Computed values

| compound | symmetry | case | functional | remark | surface energy γ [J/m^2] | experiment |
|---|---|---|---|---|---|---|
| monoclinic MoHfAs$_{4}$ | Cm | (0 1 0)-oriented surface, t$_{film}$ = 5.0 Å | optB88-vdW | doubtful: it includes the strain energy of another functional's geometry | 1.59 | - |
| ZrTiGe2Si2 | C2 | (100) surface, 4.4 Å film | DFT-PBEsol | - | 1.49 | - |
| sphalerite-type CdTe | - | (1 1 0)-oriented surface, t$_{film}$ = 11.7 Å | DFT (LDA) | doubtful: it includes the strain energy of another functional's geometry | 0.34 | - |
| layered hexagonal AlN | - | (11$\bar{2}$0)-oriented surface, t$_{film}$ = 5.0 Å | DFT-PBE | - | 2.01 | - |
| face-centered cubic Ag | - | (1 1 1)-oriented surface, t$_{film}$ = 9.6 Å | revPBE | doubtful: it includes the strain energy of another functional's geometry | 0.63 | Ag (Fm-3m): mean surface energy = 1.13 J/m² (solid-vapor) |
| dhcp Al | P6$_{3}$/mmc | (0001)-oriented surface, t$_{film}$ = 11.7 Å | DFT-PBEsol | - | 0.97 | Al (Fm-3m): mean surface energy = 1.1 J/m² (300 K, approximate) |
| In2PAs | R3m | (11-20) surface, 4.3 Å film | DFT (r2SCAN) | doubtful: it includes the strain energy of another functional's geometry | 0.51 | - |
| trigonal In$_{6}$SbAs$_{2}$P$_{3}$ | P31m | (10$\bar{1}$0)-oriented surface, t$_{film}$ = 6.5 Å | revPBE+D3(BJ) | doubtful: it includes the strain energy of another functional's geometry | 0.77 | - |
| orthorhombic Ta$_{2}$O$_{5}$ | Cmmm | (0 1 0)-oriented surface, t$_{film}$ = 6.6 Å | DFT-PBEsol | doubtful: it includes the strain energy of another functional's geometry | 0.81 | - |
| fcc Co | - | (0 0 1)-oriented surface, t$_{film}$ = 3.5 Å | DFT-PBEsol | - | 2.88 | Co (Fm-3m): mean surface energy = 1.95 J/m² (solid-vapour, near melting point) |
| hexagonal TiP | P6$_{3}$/mmc | (11$\bar{2}$0)-oriented surface, t$_{film}$ = 3.5 Å | DFT (LDA) | doubtful: it includes the strain energy of another functional's geometry | 1.63 | - |
| orthorhombic CuSi$_{2}$N$_{3}$ | Cmc2$_{1}$ | (1 1 0)-oriented surface, t$_{film}$ = 9.5 Å | DFT-PBEsol | - | 1.60 | - |